{"compound": "O3TiV", "space_group": "R3c", "system": "start: r²SCAN", "method": "spin-polarised G₀W₀@r²SCAN", "margin from the conduction edge up to the lowest empty d level by G0W0 from r2SCAN [eV]": 0.00}